First-principles data

Br|Ge2Si3|CH3 with 12×10¹² electrons per cm² | Our DFT code (LDA, charged gate) | Stark contribution to the band-gap shift: 163 meV | capacitance-equivalent thickness (CET): 1.57 nm
Cu2O:Li ([Li] = 10^18.5 cm⁻³, growth temperature 750 °C, anion share 1) | VASP (PBEsol with hybrid band edges) | log10 of the compensating charge concentration in cm⁻³: 18.82 | supersaturation in energy terms: -0.433 eV
monoclinic Sr2P2Se6 (space group P2_1/c) | r²SCAN+rVV10 | formation enthalpy: -1.1 eV atom⁻¹
hexagonal CsYAu4 (space group P6/mmm), (0001) surface, another cut | r2SCAN | surface energy σ: 0.5 J m-2